Calculated properties

DFT (LDA) predicts that Al3Ti2Hf2 in P6/mmm has an atomic volume of 16.8 Å³ per atom.
DFT-r2SCAN gives WVCN in P3m1 (-0.8% uniaxial strain along [11-20]) an average lateral strain of 0.159 %.